oxidative reaction between the HO2⁻ ion and the Ge–H bond of Ge(SiH3)2(OH)–H (model cluster for SiGe) in aqueous medium, etchant conc. 1 M, single-step oxidation, 3 added explicit H₂O; ωB97M-V/SMD//B3LYP-D4 (remark: this method missed its lab check; the change with temperature is unreliable; probably too high, as this functional overestimates saddles with a long O-O bond; ωB97M-V's barriers for Ge and SiGe are far above those from measured etch rates); ΔG‡ at 80 °C (maximum rise in G from the reactants or any prior minimum): 122.8 kJ mol⁻¹; log10 of the pseudo-first-order Eyring rate constant per bond in s⁻¹ at 80 °C and 1 mol/L etchant: -5.3
the aqueous oxidation of the Si-C bond of SiF3-CH2SiH3 (a cluster model of SiC or SiCO) by H2SO5, 3 further explicit waters, etchant at 1 mol/L, its parts already together, multistep oxidation; ωB97M-V/SMD//B3LYP-D4 (remark: this method missed its lab check; the change with temperature is unreliable; B3LYP-D4 and ωB97M-V disagree, so the saddle may be misplaced; probably too high, as this functional overestimates saddles with a long O-O bond); ΔG‡ at 80 °C (maximum rise in G from the reactants or any prior minimum): 159.8 kJ mol⁻¹; common logarithm of the transition-state theory (TST) rate per bond per second with 1 molar pre-associated etchant at 80 °C: -10.8; ΔG‡ at 130 °C (maximum rise in G from the reactants or any prior minimum): 170.0 kJ mol⁻¹; common logarithm of the transition-state theory (TST) rate per bond per second with 1 molar pre-associated etchant at 130 °C: -9.1
aqueous Si-N bond cleavage of Si(NH2)2-NH in the Si(NH2)2NH(SiH2NH) ring (silicon nitride cluster model) by HF with H3O⁺, reactants plus 3 explicit H2O, preformed etchant complex conc. 1 M, associative mechanism; ωB97M-V/SMD//B3LYP-D4 (remark: this method missed its lab check; the change with temperature is unreliable; ωB97M-V's Si-N barriers are far below those from measured etch rates); ΔG‡(80 °C, largest rise from reactants or any earlier minimum, incl. off-path): 15.9 kJ mol⁻¹
Ge–O bond cleavage in Ge(OH)F2-OSiH3 (a cluster model of SiGe oxide) by HF in aqueous solution, plus 3 explicit H2O, etchant conc. 1 M, proceeding associatively; ωB97M-V/SMD//B3LYP-D4 (remark: this method missed its lab check; the change with temperature is unreliable; another path, with a much lower barrier, may be taken instead); ΔG‡ at 80 °C (maximum rise in G from the reactants or any prior minimum): 38.5 kJ mol⁻¹; log10 of the pseudo-first-order Eyring rate constant per bond in s⁻¹ at 80 °C and 1 mol/L etchant: 7.2
aqueous Si-N acid hydrolysis of Si(NH2)3-NH2 (SiN cluster model) with H3O⁺, plus 6 explicit H2O, etchant conc. 1 M, proceeding associatively; ωB97M-V/SMD//B3LYP-D4 (remark: this method missed its lab check; the change with temperature is unreliable; ωB97M-V's Si-N barriers are far below those from measured etch rates); ΔG‡(80 °C, largest rise from reactants or any earlier minimum, incl. off-path): 36.8 kJ mol⁻¹; log10 of the pseudo-first-order Eyring rate constant per bond in s⁻¹ at 80 °C and 1 mol/L etchant: 7.4; ΔG‡(160 °C, largest rise from reactants or any earlier minimum, incl. off-path): 34.0 kJ mol⁻¹; log10 of the pseudo-first-order Eyring rate constant per bond in s⁻¹ at 160 °C and 1 mol/L etchant: 8.9
aqueous Mo–N bond cleavage by H2O2 (O–O bond intact) in the MoO2(OH)-NHMoO2OH cluster model of an oxidized molybdenum nitride surface, 3 additional explicit water molecules, 1 M etchant, pathway in which the metal first binds the incoming group; ωB97M-V/SMD//B3LYP-D4 (remark: this method missed its lab check; the change with temperature is unreliable; the metal has fewer neighbors than in many solids, so may react far more easily than its film; the metal may hold too few waters; ωB97M-V's barriers on metals are below measured ones; forms with a further bridge, which can be much lower, were left out); ΔG‡ at 80 °C (maximum rise in G from the reactants or any prior minimum): 21.4 kJ mol⁻¹; log10 of the pseudo-first-order Eyring rate constant per bond in s⁻¹ at 80 °C and 1 mol/L etchant: 9.7
aqueous Si-N scission with H3PO4 as the etching species (SiF3-N(CH3)2 cluster for SiCN), plus 3 explicit H2O, etchant conc. 1 M, proceeding associatively; ωB97M-V/SMD//B3LYP-D4 (remark: this method missed its lab check; the change with temperature is unreliable; another path, with a much lower barrier, may be taken instead; rough, as its top isn't a saddle; ωB97M-V's Si-N barriers are far below those from measured etch rates); ΔG‡ at 80 °C (maximum rise in G from the reactants or any prior minimum): 66.1 kJ mol⁻¹; log10 of the pseudo-first-order Eyring rate constant per bond in s⁻¹ at 80 °C and 1 mol/L etchant: 3.1; ΔG‡ at 160 °C (maximum rise in G from the reactants or any prior minimum): 64.5 kJ mol⁻¹; log10 of the pseudo-first-order Eyring rate constant per bond in s⁻¹ at 160 °C and 1 mol/L etchant: 5.2
aqueous Si-O scission with HF as the etching species (Si(OH)F2-OSiH3 cluster for SiO2), 1 extra explicit H2O, 1 M etchant, associative mechanism; ωB97M-V/SMD//B3LYP-D4 (remark: this method missed its lab check; the change with temperature is unreliable); ΔG‡ at 80 °C (maximum rise in G from the reactants or any prior minimum): 59.7 kJ mol⁻¹; log10 of the pseudo-first-order Eyring rate constant per bond in s⁻¹ at 80 °C and 1 mol/L etchant: 4.0
aqueous cleavage of the Si-O bond of Si(OH)3-OB(OH)3⁻ (a cluster model of borosilicate glass) by water (helped by NH3), plus 3 explicit H2O, etchant conc. 1 M, proceeding associatively; ωB97M-V/SMD//B3LYP-D4 (remark: this method missed its lab check; the change with temperature is unreliable); ΔG‡ at 80 °C (maximum rise in G from the reactants or any prior minimum): 77.1 kJ mol⁻¹; log10 of the pseudo-first-order Eyring rate constant per bond in s⁻¹ at 80 °C and 1 mol/L etchant: 1.5
the aqueous oxidation of the Ge-Ge bond of GeH2(GeH3)-GeH3 (a cluster model of germanium) by H2O2, 6 further explicit waters, etchant at 1 mol/L, one-step oxidation; ωB97M-V/SMD//B3LYP-D4 (remark: this method missed its lab check; the change with temperature is unreliable; ωB97M-V's barriers for Ge and SiGe are far above those from measured etch rates); ΔG‡ at 80 °C (maximum rise in G from the reactants or any prior minimum): 187.7 kJ mol⁻¹; log10 of the pseudo-first-order Eyring rate constant per bond in s⁻¹ at 80 °C and 1 mol/L etchant: -14.9
attack by H2PO4⁻(aq) on the SiON model cluster Si(NH2)(OH)2-OSiH3 with rupture of the Si–O bond, plus 3 explicit H2O, etchant conc. 1 M, proceeding associatively; ωB97M-V/SMD//B3LYP-D4 (remark: this method missed its lab check; the change with temperature is unreliable; probably overstates the barrier, as another protonated group would leave first); ΔG‡ at 80 °C (maximum rise in G from the reactants or any prior minimum): 75.3 kJ mol⁻¹; log10 of the pseudo-first-order Eyring rate constant per bond in s⁻¹ at 80 °C and 1 mol/L etchant: 1.7; ΔG‡ at 160 °C (maximum rise in G from the reactants or any prior minimum): 76.8 kJ mol⁻¹; log10 of the pseudo-first-order Eyring rate constant per bond in s⁻¹ at 160 °C and 1 mol/L etchant: 3.7
acidic Mo–O hydrolysis (cluster: MoO2(OH)-OMoO2OH, model for: MoO3, etchant: aq. H3O⁺), 4 extra explicit H2O, [etchant] = 1 M, hydrolysis pathway; ωB97M-V/SMD//B3LYP-D4 (remark: this method missed its lab check; the change with temperature is unreliable; the metal has fewer neighbors than in many solids, so may react far more easily than its film; the metal may hold too few waters; ωB97M-V's barriers on metals are below measured ones; forms with a further bridge, which can be much lower, were left out); ΔG‡ at 80 °C (maximum rise in G from the reactants or any prior minimum): 54.8 kJ mol⁻¹; log10 of the pseudo-first-order Eyring rate constant per bond in s⁻¹ at 80 °C and 1 mol/L etchant: 4.8; ΔG‡ at 160 °C (maximum rise in G from the reactants or any prior minimum): 72.0 kJ mol⁻¹; log10 of the pseudo-first-order Eyring rate constant per bond in s⁻¹ at 160 °C and 1 mol/L etchant: 4.3
OH⁻-mediated Hf–O bond cleavage in the Hf(OSiH3)2(OH)-OSiH3 cluster model of hafnium silicate in aqueous solution, 3 extra explicit H2O, [etchant] = 1 M, hydrolysis pathway; ωB97M-V/SMD//B3LYP-D4 (remark: this method missed its lab check; the change with temperature is unreliable; the metal has fewer neighbors than in many solids, so may react far more easily than its film; the metal may hold too few waters; ωB97M-V's barriers on metals are below measured ones; forms with a further bridge, which can be much lower, were left out); ΔG‡ at 80 °C (maximum rise in G from the reactants or any prior minimum): 61.8 kJ mol⁻¹; log10 of the pseudo-first-order Eyring rate constant per bond in s⁻¹ at 80 °C and 1 mol/L etchant: 3.7
combined attack of H3PO4 and H3O⁺ on Si(OH)2F-OH with Si–O bond breaking in aqueous medium, reactants plus 3 explicit H2O, preformed etchant complex conc. 1 M, associative mechanism; ωB97M-V/SMD//B3LYP-D4 (remark: this method missed its lab check; the change with temperature is unreliable); ΔG‡ at 80 °C (maximum rise in G from the reactants or any prior minimum): 60.6 kJ mol⁻¹; common logarithm of the transition-state theory (TST) rate per bond per second with 1 molar pre-associated etchant at 80 °C: 3.9; ΔG‡ at 160 °C (maximum rise in G from the reactants or any prior minimum): 79.0 kJ mol⁻¹; common logarithm of the transition-state theory (TST) rate per bond per second with 1 molar pre-associated etchant at 160 °C: 3.4
aqueous cleavage of the Si-H bond of Si(CH3)3-H (a cluster model of hydrogen-rich SiC or SiCO) by water, extra explicit H2O: 3, medium: pure water, mechanism: direct with no adduct; ωB97M-V/SMD//B3LYP-D4 (remark: this method missed its lab check; the change with temperature is unreliable); ΔG‡ at 80 °C (maximum rise in G from the reactants or any prior minimum): 170.8 kJ mol⁻¹; log10 of the reaction rate per bond in 1/s from the Eyring equation for pure water at 80 °C: -12.4; ΔG‡ at 160 °C (maximum rise in G from the reactants or any prior minimum): 180.5 kJ mol⁻¹; log10 of the reaction rate per bond in 1/s from the Eyring equation for pure water at 160 °C: -8.8
acidic Cd–Te hydrolysis (cluster: Cd(OH)(H2O)2-TeH, model for: CdTe, etchant: aq. H3O⁺), 3 extra explicit H2O, [etchant] = 1 M, hydrolysis pathway; ωB97M-V/SMD//B3LYP-D4 (remark: this method missed its lab check; the change with temperature is unreliable; the metal has fewer neighbors than in many solids, so may react far more easily than its film; the metal may hold too few waters; ωB97M-V's barriers on metals are below measured ones); ΔG‡ at 80 °C (maximum rise in G from the reactants or any prior minimum): 44.8 kJ mol⁻¹; log10 of the pseudo-first-order Eyring rate constant per bond in s⁻¹ at 80 °C and 1 mol/L etchant: 6.2; ΔG‡ at 160 °C (maximum rise in G from the reactants or any prior minimum): 42.1 kJ mol⁻¹; log10 of the pseudo-first-order Eyring rate constant per bond in s⁻¹ at 160 °C and 1 mol/L etchant: 7.9
HF2⁻-mediated Ti–O bond scission in the TiO2 model cluster Ti(OH)3-OTi(OH)3 in water, 3 additional explicit water molecules, 1 M etchant, pathway in which the metal first binds the incoming group; ωB97M-V/SMD//B3LYP-D4 (remark: this method missed its lab check; the change with temperature is unreliable; the metal has fewer neighbors than in many solids, so may react far more easily than its film; the metal may hold too few waters; ωB97M-V's barriers on metals are below measured ones; forms with a further bridge, which can be much lower, were left out); ΔG‡ at 80 °C (maximum rise in G from the reactants or any prior minimum): 29.5 kJ mol⁻¹; log10 of the pseudo-first-order Eyring rate constant per bond in s⁻¹ at 80 °C and 1 mol/L etchant: 8.5
the aqueous cleavage of the Si-Si bond of SiH(SiH3)2-SiH3 (a cluster model of silicon) by F⁻, 6 further explicit waters, etchant at 1 mol/L, direct path with no adduct; ωB97M-V/SMD//B3LYP-D4 (remark: this method missed its lab check; the change with temperature is unreliable); ΔG‡ at 80 °C (maximum rise in G from the reactants or any prior minimum): 123.9 kJ mol⁻¹; log10 of the pseudo-first-order Eyring rate constant per bond in s⁻¹ at 80 °C and 1 mol/L etchant: -5.5
hydrolysis of the Si-Si bond in Si(SiH3)F2-SiH3 (a cluster model of silicon) in aqueous solution, associative pathway in pure water, 2 extra explicit H2O; ωB97M-V/SMD//B3LYP-D4 (remark: this method missed its lab check; the change with temperature is unreliable); ΔG‡ at 80 °C (maximum rise in G from the reactants or any prior minimum): 102.1 kJ mol⁻¹; log10 of the reaction rate per bond in 1/s from the Eyring equation for pure water at 80 °C: -2.2; ΔG‡ at 160 °C (maximum rise in G from the reactants or any prior minimum): 116.1 kJ mol⁻¹; log10 of the reaction rate per bond in 1/s from the Eyring equation for pure water at 160 °C: -1.1
wet-chemical oxidation by H2O2 with added F⁻ of the Si-C bond of SiF3-CH2SiH3, a molecular cluster representing SiC or SiCO, in water, 3 extra explicit H2O, preassociated etchant at 1 mol/L, multistep oxidation; ωB97M-V/SMD//B3LYP-D4 (remark: this method missed its lab check; the change with temperature is unreliable; probably too high, as this functional overestimates saddles with a long O-O bond); ΔG‡ at 80 °C (maximum rise in G from the reactants or any prior minimum): 117.0 kJ mol⁻¹; common logarithm of the transition-state theory (TST) rate per bond per second with 1 molar pre-associated etchant at 80 °C: -4.4
Si-O bond breaking by H2O in the water-solvated Si(OSiH3)(OH)2-OSiH3 cluster model of SiO2, 1 extra explicit H2O, pure water with no added etchant, stepwise via adduct; ωB97M-V/SMD//B3LYP-D4 (remark: this method missed its lab check; the change with temperature is unreliable); ΔG‡ at 80 °C (maximum rise in G from the reactants or any prior minimum): 122.5 kJ mol⁻¹; log10 of the reaction rate per bond in 1/s from the Eyring equation for pure water at 80 °C: -5.2; ΔG‡ at 160 °C (maximum rise in G from the reactants or any prior minimum): 137.1 kJ mol⁻¹; log10 of the reaction rate per bond in 1/s from the Eyring equation for pure water at 160 °C: -3.6
the aqueous oxidation of the Si-Si bond of SiH2-Si on an edge of a ten-atom cage cut from silicon and capped with H, as on a (100) face (a cluster model of silicon) by H2O2 with F⁻, 3 further explicit waters, etchant at 1 mol/L, its parts already together, multistep oxidation; ωB97M-V/SMD//B3LYP-D4 (remark: this method missed its lab check; the change with temperature is unreliable); ΔG‡ at 80 °C (maximum rise in G from the reactants or any prior minimum): 108.2 kJ mol⁻¹; common logarithm of the transition-state theory (TST) rate per bond per second with 1 molar pre-associated etchant at 80 °C: -3.1
NH3-assisted hydrolysis of the Ge–Ge bond in the germanium cluster model GeH2(OH)-GeH3 in aqueous solution, plus 3 explicit H2O, etchant conc. 1 M, proceeding associatively; ωB97M-V/SMD//B3LYP-D4 (remark: this method missed its lab check; the change with temperature is unreliable; ωB97M-V's barriers for Ge and SiGe are far above those from measured etch rates); ΔG‡ at 80 °C (maximum rise in G from the reactants or any prior minimum): 127.7 kJ mol⁻¹; log10 of the pseudo-first-order Eyring rate constant per bond in s⁻¹ at 80 °C and 1 mol/L etchant: -6.0
aqueous F⁻-assisted H2O2 oxidation of the Si-Si bond of SiHF2-SiH3, a cluster model for silicon, 3 extra explicit H2O, preassociated etchant at 1 mol/L, multistep oxidation; ωB97M-V/SMD//B3LYP-D4 (remark: this method missed its lab check; the change with temperature is unreliable); ΔG‡(80 °C, largest rise from reactants or any earlier minimum, incl. off-path): 64.0 kJ mol⁻¹; common logarithm of the transition-state theory (TST) rate per bond per second with 1 molar pre-associated etchant at 80 °C: 3.4
SiH(GeH3)2–GeH3 + H2O (aqueous Si–Ge cleavage assisted by NH3, SiGe cluster model), 3 extra explicit H2O, [etchant] = 1 M, direct route, no adduct; ωB97M-V/SMD//B3LYP-D4 (remark: this method missed its lab check; the change with temperature is unreliable; ωB97M-V's barriers for Ge and SiGe are far above those from measured etch rates); ΔG‡ at 80 °C (maximum rise in G from the reactants or any prior minimum): 89.4 kJ mol⁻¹; log10 of the pseudo-first-order Eyring rate constant per bond in s⁻¹ at 80 °C and 1 mol/L etchant: -0.4
Si-N bond breaking in silicon nitride (modeled by the cluster Si(NHSiH3)2(NH2)-NH2) by an aqueous etchant of HF plus H3PO4, reactants plus 3 explicit H2O, preformed etchant complex conc. 1 M, associative mechanism; ωB97M-V/SMD//B3LYP-D4 (remark: this method missed its lab check; the change with temperature is unreliable; ωB97M-V's Si-N barriers are far below those from measured etch rates); ΔG‡ at 80 °C (maximum rise in G from the reactants or any prior minimum): 35.9 kJ mol⁻¹; common logarithm of the transition-state theory (TST) rate per bond per second with 1 molar pre-associated etchant at 80 °C: 7.6; ΔG‡ at 160 °C (maximum rise in G from the reactants or any prior minimum): 37.3 kJ mol⁻¹; common logarithm of the transition-state theory (TST) rate per bond per second with 1 molar pre-associated etchant at 160 °C: 8.5
cleavage of Ge-O in Ge(SiH3)3-OH by OH⁻ in water, Ge(SiH3)3-OH being a cluster model of SiGe, plus 3 explicit H2O, etchant conc. 1 M, proceeding associatively; ωB97M-V/SMD//B3LYP-D4 (remark: this method missed its lab check; the change with temperature is unreliable); ΔG‡ at 80 °C (maximum rise in G from the reactants or any prior minimum): 39.4 kJ mol⁻¹; log10 of the pseudo-first-order Eyring rate constant per bond in s⁻¹ at 80 °C and 1 mol/L etchant: 7.0
aqueous cleavage of the Si-C bond of SiF3-CH=CH2 (a cluster model of a low-k film, as made or after a plasma) by F⁻, plus 3 explicit H2O, etchant conc. 1 M, proceeding associatively; ωB97M-V/SMD//B3LYP-D4 (remark: this method missed its lab check; the change with temperature is unreliable); ΔG‡ at 80 °C (maximum rise in G from the reactants or any prior minimum): 114.7 kJ mol⁻¹; log10 of the pseudo-first-order Eyring rate constant per bond in s⁻¹ at 80 °C and 1 mol/L etchant: -4.1
the aqueous cleavage of the Sc-O bond of Sc(OH)2(H2O)-OSc(OH)2(H2O) (a cluster model of Sc2O3) by F⁻, 3 further explicit waters, etchant at 1 mol/L, a path on which the metal first binds the new group; ωB97M-V/SMD//B3LYP-D4 (remark: this method missed its lab check; the change with temperature is unreliable; the metal has fewer neighbors than in many solids, so may react far more easily than its film; the metal may hold too few waters; ωB97M-V's barriers on metals are below measured ones; forms with a further bridge, which can be much lower, were left out); ΔG‡ at 80 °C (maximum rise in G from the reactants or any prior minimum): 30.6 kJ mol⁻¹; log10 of the pseudo-first-order Eyring rate constant per bond in s⁻¹ at 80 °C and 1 mol/L etchant: 8.3
the aqueous cleavage of the Si-H bond of SiH(CH3)2-H (a cluster model of hydrogen-rich SiC or SiCO) by HF2⁻, 3 further explicit waters, etchant at 1 mol/L, direct path with no adduct; ωB97M-V/SMD//B3LYP-D4 (remark: this method missed its lab check; the change with temperature is unreliable); ΔG‡ at 80 °C (maximum rise in G from the reactants or any prior minimum): 89.3 kJ mol⁻¹; log10 of the pseudo-first-order Eyring rate constant per bond in s⁻¹ at 80 °C and 1 mol/L etchant: -0.3
HF2⁻ attack on cluster-modeled low-k organosilicate (Si(CH3)(OH)2-CH3) in water with Si-C bond rupture, plus 3 explicit H2O, etchant conc. 1 M, proceeding associatively; ωB97M-V/SMD//B3LYP-D4 (remark: this method missed its lab check; the change with temperature is unreliable); ΔG‡ at 80 °C (maximum rise in G from the reactants or any prior minimum): 162.2 kJ mol⁻¹; log10 of the pseudo-first-order Eyring rate constant per bond in s⁻¹ at 80 °C and 1 mol/L etchant: -11.1
the aqueous cleavage of the Sc-O bond of ScF2(H2O)-OSc(OH)2(H2O) (a cluster model of Sc2O3) by water, 3 further explicit waters, in pure water, hydrolysis; ωB97M-V/SMD//B3LYP-D4 (remark: this method missed its lab check; the change with temperature is unreliable; the metal has fewer neighbors than in many solids, so may react far more easily than its film; the metal may hold too few waters; ωB97M-V's barriers on metals are below measured ones; forms with a further bridge, which can be much lower, were left out); ΔG‡ at 80 °C (maximum rise in G from the reactants or any prior minimum): 52.4 kJ mol⁻¹; log10 of the reaction rate per bond in 1/s from the Eyring equation for pure water at 80 °C: 5.1; log10 of the reaction rate per bond in 1/s from the Eyring equation for pure water at 160 °C: 6.3